{"formula": "Mg3PdAl3Ge2", "sg": "No. 189", "case": "As_Ge center, 16.7% As", "xc": "HLE17", "DOS within ~0.4 eV of E_F [states/eV per atom]": 0.215}
{"formula": "Ga3N2As", "sg": "No. 156", "xc": "DFT-LDA", "DOS within ~0.4 eV of E_F [states/eV per atom]": 0.109}
{"formula": "Ir7Al", "sg": "No. 225", "case": "Zn_Al center, 1 in 4", "xc": "PBEsol+SOC", "remark": "doubtful", "DOS within ~0.4 eV of E_F [states/eV per atom]": 0.832}
{"formula": "Pt5Cu2Ga", "sg": "No. 55", "case": "Ag_Cu center, 1 in 8", "xc": "r2SCAN+rVV10+SOC", "DOS within ~0.4 eV of E_F [states/eV per atom]": 0.608}